With HSE06 hybrid DFT, we obtain for Sc4As3Te in Cmmm, no. 65 a bulk modulus of 88 GPa.
Calculations on Lu2MgO4 in Cmce, no. 64 with optB88-vdW (remark: doubtful) yield a hole mass (harmonic mean over directions) of 2.214 m_e.
With TPSS, we obtain for ordered Sn0.25Ge0.125Si0.625 in P3m1, no. 156 (+0.8% biaxial strain in the (0001) plane) a volume of 24.6 Å³/atom.
With DFT-LDA, we obtain for At2Cl in C2, no. 5 (on the lattice of At2Br) a lowest optical phonon at the zone centre (negative if imaginary) of 18.27 cm⁻¹.
Calculations on FeCa2N2 in C2/m, no. 12 with SOGGA (remark: not the ground state) yield a volume of 14.7 Å³/atom.
With HSE03+SOC, we obtain for Mn2V3TaTi4 in Amm2, no. 38 (+2% uniaxial strain along [100]) a computed band gap of 0.00 eV.
Calculations on Na6OTe2 in Fm-3m, no. 225 with SevenNet-l3i5 (machine-learned potential) yield a shear modulus (Hill average) of 12.69 GPa, a Young's modulus (Hill average) of 31.75 GPa, an elastic constant C11 of 42.82 GPa, an elastic constant C12 of 10.47 GPa, an elastic constant C44 of 10.78 GPa and a Poisson's ratio (Hill average) of 0.251.
Calculations on In2B2P3As in R3m, no. 160 with r2SCAN meta-GGA yield a formation energy of 0.09 eV/atom.
With EAM (force field), we obtain for AgPdZr in P4/nmm, no. 129 a volume of 18.7 Å³/atom.
Calculations on ZnCdMg4O6 in P2/m, no. 10 with r2SCAN meta-GGA yield a lowest optical phonon at the zone centre (negative if imaginary) of 113.8 cm⁻¹, a mean lattice thermal conductivity at 300 K of 5.324 W/(m K) and a mean lattice thermal conductivity at 300 K with a single isotope of each element of 5.406 W/(m K).
Calculations on AlIr in Pm, no. 6 with rMS-RPBEl yield a density of states within about 0.2 eV of the Fermi level of 0.390 states/eV per atom.
Calculations on Al2CuNaO4 in R-3m, no. 166 (1 + 1 superlattice) with r2SCAN meta-GGA yield a volume of 9.3 Å³/atom.
Calculations on SrYCuS3 in Cmcm with PET-OMAD-S (machine-learned potential) yield a formation energy of -1.77 eV/atom.
Calculations on AgCsF2 in R-3m, no. 166 (on the lattice of RbAgF2) with HSE06 hybrid DFT yield a computed smallest direct gap of 5.632 eV.
With HSE06 hybrid DFT, we obtain for Pb5SSe3Te in I4mm, no. 107 a volume of 30.3 Å³/atom.
With DFT-LDA, we obtain for KLaO2 in P63/mmc (remark: doubtful) a hole mass (harmonic mean over directions) of 1.759 m_e.